First-principles data

When Li2ZnSiSe2S2 (C2) is calculated with PBEsol, the E_f is -0.9 eV/atom.